First-principles data

In-Ga-Zn oxide (amorphous, 2:1:1 metal atomic ratio), O atom (bonded to 2 In and 1 Ga; to 3 In and 1 Ga without the defect; 1.73 Å from the defect) at interstitial H (charge -1; as a hydroxyl; nearest metals Ga at 2.4 Å, In at 2.5 Å, Ga at 2.7 Å, Zn at 2.7 Å and In at 2.7 Å) by LAK on r2SCAN geometries (remark: such values missed their lab check; a learned potential made the glass; metals trap two of the electrons, and in HSE06 such forms are almost never as stable as charge +1; includes a lasting rearrangement of the glass) → quadrupole coupling C_Q of ¹⁷O -3.64 MHz